With transition-state theory on rev-vdW-DF2//r²SCAN+rVV10 (no better than guessing on published processes), we obtain for the initial uptake of tricarbonyl(trimethylenemethane)ruthenium after the inhibitor aniline (100 Pa; a layer with a one-molecule gap in each cell wherever it stays) on clean ruthenium (0001) versus OH-terminated amorphous Ta₂O₅ (4.7 OH/nm²) (precursor pressure of 10 Pa) (remark: this method missed its lab check on sticking probabilities; first steps on ideal surfaces, not a film's selectivity; one patch of a glass that a learned potential made; the limits are for a further step that takes 1 s or no time; the slab has a lower form; this approach missed its lab check on selectivity; uptake on Ru(0001) may be too high; uptake on Ta2O5 may be too low) a lower limit of log10 of the uptake rate on Ru(0001) over that on Ta2O5 (150 °C) of 13.7, a lower limit of log10 of the uptake rate on Ru(0001) over that on Ta2O5 (250 °C) of 12.1, a lower limit of log10 of the uptake rate on Ru(0001) over that on Ta2O5 (350 °C) of 11.0, a upper limit of log10 of the uptake rate on Ru(0001) over that on Ta2O5 (150 °C) of 15.8, a upper limit of log10 of the uptake rate on Ru(0001) over that on Ta2O5 (250 °C) of 16.2 and a upper limit of log10 of the uptake rate on Ru(0001) over that on Ta2O5 (350 °C) of 16.5.